PBE0-D3(BJ)//ωB97X-D3(BJ) run on electron-impact dissociative attachment of MoSF₃ gas forming MoSF₂ and F⁻ (remark: not checked against measurements) finished: thermochemical reaction threshold ΔE(0 K) = 1.31 eV
B2GP-PLYP-D3(BJ)//ωB97X-D3(BJ) run on the gas-phase dissociative ionization e⁻ + TaF4(OSiMe3) → TaF3(OSiMe3)⁺ + F + 2 e⁻ (remark: not checked against measurements) finished: thermochemical reaction threshold ΔE(0 K) = 12.38 eV
B2GP-PLYP-D3(BJ)//ωB97X-D3(BJ) run on dissociative electron capture by gaseous Ru(CO)₃(PH₃) to form the Ru(CO)₂(PH₃)⁻ anion and neutral CO (remark: not checked against measurements) finished: thermochemical reaction threshold ΔE(0 K) = 0.53 eV
PBE0-D3(BJ)//ωB97X-D3(BJ) run on gas-phase dissociative ionization e⁻ + AcOMe → OAc + CH3⁺ + 2 e⁻, parent molecule: methyl acetate finished: thermochemical reaction threshold ΔE(0 K) = 13.53 eV
CCSD(T)//ωB97X-D3(BJ) run on the gas-phase ion-pair formation e⁻ + CoCl(CO) → CoCl⁻ + CO⁺ + e⁻ (remark: not checked against measurements) finished: thermochemical reaction threshold ΔE(0 K) = 14.44 eV
B2GP-PLYP-D3(BJ)//ωB97X-D3(BJ) run on gas-phase dissociative ionization e⁻ + SiMe2(OEt)2 → SiMe2(OEt) + OEt⁺ (rearranged) + 2 e⁻ (remark: not checked against measurements) finished: thermochemical reaction threshold ΔE(0 K) = 11.45 eV
r2SCAN-D4//ωB97X-D3(BJ) run on reaction NbFCl₃(g) + e⁻ → NbCl₃⁺(g) + F(g) + 2e⁻ (remark: not checked against measurements) finished: thermochemical reaction threshold ΔE(0 K) = 13.56 eV
CCSD(T)//ωB97X-D3(BJ) run on the gas-phase dissociative ionization e⁻ + NiCl2(PH3) → NiCl(PH3) + Cl⁺ + 2 e⁻ (remark: not checked against measurements) finished: thermochemical reaction threshold ΔE(0 K) = 15.66 eV
B2GP-PLYP-D3(BJ)//ωB97X-D3(BJ) run on electron-induced loss of a singly charged fluorine cation from gas-phase VOF leaving neutral VO and 2 free electrons (remark: not checked against measurements) finished: thermochemical reaction threshold ΔE(0 K) = 23.03 eV
CCSD(T)//ωB97X-D3(BJ) run on gas-phase ion-pair formation e⁻ + GeMe(OH)3 → GeMe(OH)2⁺ + OH⁻ + e⁻ (remark: not checked against measurements) finished: thermochemical reaction threshold ΔE(0 K) = 9.81 eV
B2GP-PLYP-D3(BJ)//ωB97X-D3(BJ) run on gas-phase dissociative ionization e⁻ + SiMe2F2 → SiMeF2 + CH3⁺ + 2 e⁻ (remark: not checked against measurements) finished: thermochemical reaction threshold ΔE(0 K) = 13.86 eV
ωB97M-V//ωB97X-D3(BJ) run on electron-induced loss of a singly charged chlorine cation from gas-phase AsClBr₂ leaving neutral AsBr₂ and 2 free electrons (remark: not checked against measurements) finished: thermochemical reaction threshold ΔE(0 K) = 16.08 eV
CCSD(T)//ωB97X-D3(BJ) run on dissociative electron capture by gaseous SnCl(OH)₃ to give Sn(OH)₃⁻ and atomic chlorine (remark: not checked against measurements) finished: thermochemical reaction threshold ΔE(0 K) = 0.74 eV
CCSD(T)//ωB97X-D3(BJ) run on dipolar dissociation (DD) channel e⁻ + SiHF₂Cl → F⁻ + [SiHFCl]⁺ + e⁻ (gas phase) (remark: not checked against measurements) finished: thermochemical reaction threshold ΔE(0 K) = 11.55 eV
ωB97M-V//ωB97X-D3(BJ) run on the gas-phase ion-pair formation e⁻ + BHBr → BBr⁺ + H⁻ + e⁻ (remark: not checked against measurements) finished: thermochemical reaction threshold ΔE(0 K) = 11.61 eV
ωB97M-V//ωB97X-D3(BJ) run on the gas-phase dissociative electron attachment e⁻ + Mo(NtBu)(NH2)2 → Mo(NH2)2⁻ + NtBu (remark: not checked against measurements; a ground state's spin is unsure) finished: thermochemical reaction threshold ΔE(0 K) = 3.91 eV
ωB97M-V//ωB97X-D3(BJ) run on gas-phase ion-pair formation e⁻ + FeCpCl → FeCl⁺ + Cp⁻ + e⁻ (remark: not checked against measurements) finished: thermochemical reaction threshold ΔE(0 K) = 9.95 eV
r2SCAN-D4//ωB97X-D3(BJ) run on gas-phase electron-impact dissociative ionization GaH₂(NiPr₂) + e⁻ → NiPr₂⁺ (rearranged) + GaH₂ + 2e⁻ (remark: not checked against measurements) finished: thermochemical reaction threshold ΔE(0 K) = 8.41 eV
r2SCAN-D4//ωB97X-D3(BJ) run on gas-phase ion-pair formation e⁻ + CoMe → Co⁺ + CH3⁻ + e⁻ (remark: not checked against measurements; the double hybrid and the other functionals disagree) finished: thermochemical reaction threshold ΔE(0 K) = 10.47 eV
ωB97M-V//ωB97X-D3(BJ) run on the gas-phase dissociative ionization e⁻ + phenol → Ph + OH⁺ + 2 e⁻ finished: thermochemical reaction threshold ΔE(0 K) = 17.76 eV
ωB97M-V//ωB97X-D3(BJ) run on polar dissociation of an isolated Y(OH)₃ molecule to Y(OH)₂⁺ and OH⁻ by electron impact (remark: not checked against measurements) finished: thermochemical reaction threshold ΔE(0 K) = 9.23 eV
PBE0-D3(BJ)//ωB97X-D3(BJ) run on gas-phase dissociative electron attachment e⁻ + Zr(MeCp)2 → Zr(MeCp)⁻ + MeCp (remark: not checked against measurements) finished: thermochemical reaction threshold ΔE(0 K) = 4.04 eV
PBE0-D3(BJ)//ωB97X-D3(BJ) run on SiH₃O⁻ + SiCl₃ fragmentation channel in DEA to gaseous SiCl₃(OSiH₃) (remark: not checked against measurements) finished: thermochemical reaction threshold ΔE(0 K) = 2.44 eV
r2SCAN-D4//ωB97X-D3(BJ) run on electron-induced loss of a singly charged oxygen cation from gas-phase PO₂I leaving neutral POI and 2 free electrons (remark: not checked against measurements) finished: thermochemical reaction threshold ΔE(0 K) = 18.83 eV
B2GP-PLYP-D3(BJ)//ωB97X-D3(BJ) run on the gas-phase dissociative ionization e⁻ + MeNO2 → CH2NO2 + H⁺ + 2 e⁻, parent molecule: nitromethane (remark: this method's mean absolute error is over its lab check's limit) finished: thermochemical reaction threshold ΔE(0 K) = 17.79 eV
B2GP-PLYP-D3(BJ)//ωB97X-D3(BJ) run on the gas-phase dissociative electron attachment e⁻ + Si(SiCl3)Cl2 → Si(SiCl3)Cl + Cl⁻ (remark: not checked against measurements) finished: thermochemical reaction threshold ΔE(0 K) = -0.05 eV
r2SCAN-D4//ωB97X-D3(BJ) run on gas-phase dissociative ionization e⁻ + PO(OMe) → PO⁺ + OCH3 + 2 e⁻ (remark: not checked against measurements) finished: thermochemical reaction threshold ΔE(0 K) = 12.73 eV
B2GP-PLYP-D3(BJ)//ωB97X-D3(BJ) run on gas-phase dissociative electron attachment e⁻ + WF5(OSiMe3) → WF4(OSiMe3)⁻ + F (remark: not checked against measurements; a ground state's spin is unsure) finished: thermochemical reaction threshold ΔE(0 K) = 3.39 eV
r2SCAN-D4//ωB97X-D3(BJ) run on gas-phase dissociative ionization e⁻ + TeMeCl → TeCl⁺ + CH3 + 2 e⁻ (remark: not checked against measurements) finished: thermochemical reaction threshold ΔE(0 K) = 10.82 eV
ωB97M-V//ωB97X-D3(BJ) run on gas-phase dissociative electron attachment e⁻ + GeCl3(OSiMe3) → GeCl2(OSiMe3) + Cl⁻ (remark: not checked against measurements) finished: thermochemical reaction threshold ΔE(0 K) = 0.32 eV
PBE0-D3(BJ)//ωB97X-D3(BJ) run on gas-phase dissociative ionization e⁻ + Sc(OMe)2 → Sc(OMe) + OCH3⁺ (rearranged) + 2 e⁻ (remark: not checked against measurements) finished: thermochemical reaction threshold ΔE(0 K) = 11.95 eV
ωB97M-V//ωB97X-D3(BJ) run on the gas-phase ion-pair formation e⁻ + LaCl3(PH3) → LaCl2(PH3)⁺ + Cl⁻ + e⁻ (remark: not checked against measurements) finished: thermochemical reaction threshold ΔE(0 K) = 7.22 eV